DFT results

DFT-r2SCAN predicts that the Ta-La pair (TaHf–LaZr) in ordered Hf0.5Zr0.5O2 (No. 7) (polar orthorhombic phase, Hf and Zr in alternate (001) planes, charge 0, atom: O with 1 Ta at 1.93 Å, 1 Zr at 2.13 Å and 1 La at 2.25 Å, 1.9 Å from the defect) has a net Bader charge on O in the ground state of -1.26 e and an O Bader charge variation ΔQ with respect to the perfect lattice of 0.06 e. r²SCAN on r²SCAN+rVV10 geometries gives an O atom (in C2H3O; bonded to C, and to Pt of the surface) of reacted acetic acid (split into C2H3O (on O and Pt) and OH (on Pt)) on Pt(111), with a quarter layer of O in fcc hollows (2×2) (coverage 0.94 per nm²) (remark: other products may be lower) an O Bader charge (ground state) of -1.09 e, a Bader charge on O in the core-hole state, including the charge of the hole of -0.70 e and a screening electrons gained by the adsorbate with the core hole (Bader count, which overstates charge transfer) of 0.61. DFT-r2SCAN predicts that the N-Zr pair (N_i–Zr_Hf) in monoclinic HfO2 (No. 14) (charge state -1, at the O site coordinated by 3 Hf at 2.04–2.14 Å) has an O Bader charge (one atom, 1.5 Å from the defect center) of -0.91 e, a Bader charge of one O atom 2.1 Å from the defect center (lower value of the 2 types at that distance) of -1.35 e, a partial charge q from Bader analysis of one O atom 2.1 Å away from the defect center, the higher in signed value of 2 types there of -1.29 e, an O Bader charge (one atom, 2.2 Å from the defect center) of -1.34 e, a Hf Bader charge (one atom, 2.5 Å from the defect center) of 2.60 e and a Hf Bader charge (one atom, 2.6 Å from the defect center) of 2.61 e. DFT-r2SCAN predicts that the H-La pair (H_i–La_Hf) in hafnon (HfSiO4) (charge 0, atom: O with 1 Si at 1.60 Å, 1 Hf at 2.15 Å and 1 La at 2.29 Å, 2.3 Å from the defect) has a net Bader charge on O in the ground state of -1.49 e and an O Bader charge variation ΔQ with respect to the perfect lattice of -0.01 e.